Simulation summary

free-standing 1H-WS2 monolayer with one top-face S monovacancy and a single F atom on the sheet; r2SCAN+rVV10 (remark: r2SCAN+rVV10 missed the one such barrier measured; bonds of the sheet break open; the atom probably desorbs more easily than it passes); barrier for passage through the layer for an atom arriving from above, measured from where it lands: 6.16 eV; bottom-to-top penetration barrier from the landing site: 3.55 eV